DFT results

formula, space group, system, functional, result, observed
La3Mn2Fe2Si4, I-4m2, -, r²SCAN, density 5.70 g/cm³; cohesive energy 4.73 eV/atom; states at Fermi level 0.391 per eV per atom, -
Ag2TeS3, Cc, -, r²SCAN+rVV10, density 5.28 g/cm³; energy above competing phases 35 meV/atom; cohesive energy 3.06 eV/atom, -
RaBa2(O2)3, I4/mmm, -, r²SCAN, density 6.43 g/cm³; energy above competing phases 6 meV/atom; cohesive energy 4.55 eV/atom, -
Sr4Cu3GaO8, I4/mmm, -, r²SCAN, density 5.52 g/cm³; energy above competing phases 73 meV/atom; cohesive energy 4.84 eV/atom, -
CrOsO4, P2/c, -, r²SCAN+U, density 8.25 g/cm³; energy above competing phases 16 meV/atom, -
Gd3AsO3, C2/m, -, r²SCAN, density 7.72 g/cm³; energy above competing phases 55 meV/atom; cohesive energy 6.45 eV/atom, -
CaIn2P2, R-3m, -, PBE, density 4.35 g/cm³; energy above competing phases -44 meV/atom; cohesive energy 3.31 eV/atom, -
LiSc2Cl6, C2/c, -, r²SCAN, density 2.38 g/cm³; cohesive energy 4.22 eV/atom, -
CsYZnTe3, R3m, -, r²SCAN, density 5.15 g/cm³; energy above competing phases 63 meV/atom; cohesive energy 3.44 eV/atom, "CsYZnTe3 (orthorhombic, Cmcm): density 5.229 g/cm³ (153 K, X-ray density)"
MnV(PO4)2F2, P-1, -, r²SCAN+U, density 3.33 g/cm³; energy above competing phases 16 meV/atom, -
Ba2MgReO6, Fm-3m, -, r²SCAN, density 7.31 g/cm³; energy above competing phases -51 meV/atom; cohesive energy 5.72 eV/atom, -
BiNbO4, Pnna, -, r²SCAN+rVV10, density 7.36 g/cm³; energy above competing phases -36 meV/atom; cohesive energy 5.81 eV/atom, BiNbO4 (phase not stated): density 7.297 g/cm³ (from XRD lattice parameters)
U2Hf, P6/mmm, no spin, r²SCAN, density 17.82 g/cm³; cohesive energy 5.68 eV/atom; states at Fermi level 1.57 per eV per atom, -
RbPbCl3, P63, -, r²SCAN+rVV10, density 3.60 g/cm³; energy above competing phases 91 meV/atom; cohesive energy 3.30 eV/atom, -
Ni(OH)2, Cm, -, r²SCAN+U+rVV10, density 4.16 g/cm³; energy above competing phases -18 meV/atom, Ni(OH)2 (P-3m1): density 3.94 g/cm³ (X-ray)
Rb2LiGdCl6, Fm-3m, -, r²SCAN, density 3.23 g/cm³; energy above competing phases 11 meV/atom; cohesive energy 3.89 eV/atom, -